Calculated properties

transition-state theory on r²SCAN+rVV10 predicts that the reaction OH* + BuSH → SBu* + H2O (BuSH = butanethiol) on a-SiO2 with a surface OH coverage of 4.1 per nm² (surface cell area 1.45 nm², p = 10 Pa) (remark: this method missed its lab check on sticking probabilities; one patch of a glass that a learned potential made; the slab has a lower form) has a log10(net TOF / s⁻¹) at 150 °C, without competing reactions of -9.5, a log10(net TOF / s⁻¹) at 250 °C, without competing reactions of -8.0, a log10(net TOF / s⁻¹) at 350 °C, without competing reactions of -6.9 and a log10(net TOF / s⁻¹) at 450 °C, without competing reactions of -6.1.

transition-state theory on HSE06-D3(BJ)//r²SCAN+rVV10 gives the reaction C3H9Si* + H2 → C3H10Si + H* at a full inhibitor layer of (dimethylamino)trimethylsilane (bound by SiMe3(NMe2) + H* → SiC3H9* + C2H7N; 2.0 per nm²) on β-Si3N4(0001) slab carrying 6.0 OH and 6.0 NH surface groups per nm² (surface cell area 1.50 nm², p = 10 Pa) (remark: r2SCAN+rVV10 missed its lab check on layers' densities and losses; the slab has a lower form) a log10(net TOF / s⁻¹) at 150 °C, without competing reactions of -28.9, a log10(net TOF / s⁻¹) at 250 °C, without competing reactions of -22.8, a log10(net TOF / s⁻¹) at 350 °C, without competing reactions of -18.7 and a log10(net TOF / s⁻¹) at 450 °C, without competing reactions of -15.7.

transition-state theory on r²SCAN+rVV10 gives the reaction [C2H3O2]* + HfCp(OMe)3 → OMe* + [C2H3O2]Hf(C5H5)(OMe)2* (HfCp(OMe)3 = (cyclopentadienyl)trimethoxohafnium) at a full inhibitor layer of acetic acid (bound by AcOH → C2H3O2* + ½ H2; 7.6 per nm²), less one molecule per cell, on Ru(0001) (clean surface) (surface cell area 1.57 nm², p = 10 Pa) (remark: not checked against measurements; from a constrained structure, not a true saddle; the product can fall back, so it assumes a further step that takes 1 s; with estimated vibrations) a log10(net TOF / s⁻¹) at 150 °C, without competing reactions of -15.7, a log10(net TOF / s⁻¹) at 250 °C, without competing reactions of -16.4 and a log10(net TOF / s⁻¹) at 350 °C, without competing reactions of -16.9.